First-principles data

[r2SCAN+rVV10] HfO2(-111) (monoclinic, fluorinated surface, 18.3 F/nm²), reaction Hf* + 4 F* + H2(g) → Hf vacancy + HfHF3(g) + HF(g) at a top Hf atom (originally bonded to 6 F; already out on the surface, 6.3 Å from its lattice site), on a reconstructed surface, cell area 1.31 nm² (remark: this method missed its lab check on which materials etch; the surface has many rebuilt forms, and lower ones may exist; the surface is metastable, as it has a lower form): overall reaction energy per removed atom = 4.75 eV
[rev-vdW-DF2//r2SCAN+rVV10] ZrF4 (β polymorph), (100) surface, reaction Zr* + 4 F* + Hacnac(g) → Zr vacancy + ZrF3(acnac)(g) + HF(g) (acnac = 4-iminopent-2-en-2-olate) at a top Zr atom (originally bonded to 6 F), cell area 1.54 nm² (remark: r2SCAN+rVV10 missed its lab check on which materials etch): overall reaction energy per removed atom = 2.50 eV
[rev-vdW-DF2//r2SCAN+rVV10] α-AlF3(01-12) at its sixfold site, reaction Al* + 3 F* + Ga(NMe2)3(g) → Al vacancy + AlF2(NMe2)(g) + GaF(NMe2)2(g) at a top Al atom (originally bonded to 6 F), 1.92 nm² cell (remark: r2SCAN+rVV10 missed its lab check on which materials etch): overall reaction energy per removed atom = 4.96 eV
[ωB97M-V//r2SCAN+rVV10] (110) CuCl, reaction Cu* + Cl* + pyridine(g) → Cu vacancy + CuCl(py)(g) (py = pyridine) at a top Cu atom (originally bonded to 3 Cl), cell area 1.60 nm² (remark: not checked against measurements; the whole slab distorted, so it may not be the real surface): overall reaction energy per removed atom = 0.86 eV
[RPBE//r2SCAN+rVV10] ZrF4 in its bulk form in C2/c, etch reaction ZrF4(s) + 3 HNMe2(g) → ZrF(NMe2)3(g) + 3 HF(g) (remark: only r2SCAN+rVV10 has a lab check's verdict): overall reaction energy per removed atom = 4.22 eV
[rev-vdW-DF2//r2SCAN+rVV10] PbF2 in its bulk form in Fm-3m, etch reaction PbF2(s) + 2 HNMe2(g) → Pb(NMe2)2(g) + 2 HF(g) (remark: only r2SCAN+rVV10 has a lab check's verdict): overall reaction energy per removed atom = 3.94 eV